the cadmium mercury fluoride Cd2HgF6 in Immm, #71 was studied in LDA, where its volume equals 13 Å³/atom.